Simulation summary

formula; system; method; remark; minimum log10 ratio of the uptake rate on Mo(110) to that on TiO₂ at 250 °C; minimum log10 ratio of the uptake rate on Mo(110) to that on TiO₂ at 400 °C; minimum log10 ratio of the uptake rate on Mo(110) to that on TiO₂ at 550 °C; maximum log10 ratio of uptake rates, Mo(110) over TiO₂, at 250 °C (upper bound); maximum log10 ratio of uptake rates, Mo(110) over TiO₂, at 400 °C (upper bound); maximum log10 ratio of uptake rates, Mo(110) over TiO₂, at 550 °C (upper bound)
clean Mo(110) compared with amorphous TiO₂ with an OH density of 4.1 nm⁻²; "initial uptake of MoCl5 after the inhibitor butanal (100 Pa; a layer with a one-molecule gap in each cell wherever it stays), precursor at 10 Pa"; transition-state theory on rev-vdW-DF2//r²SCAN+rVV10 (no better than guessing on published processes); "this method missed its lab check on sticking probabilities; first steps on ideal surfaces, not a film's selectivity; one patch of a glass that a learned potential made; the limits are for a further step that takes 1 s or no time; this approach missed its lab check on selectivity; uptake on Mo(110) is rough; uptake on TiO2 is rough"; -5.4; -5.5; -6.3; 0.3; 1.2; 1.7